LDA gives Hf-doped SrTiO₃ perovskite (4 Hf replacing Ti per 8 f.u.) (one special quasirandom structure, stress-free) (remark: not checked against measurements) an energy relative to 0.5 perovskite SrTiO3 + 0.5 perovskite SrHfO3 of 89.2 meV per formula unit.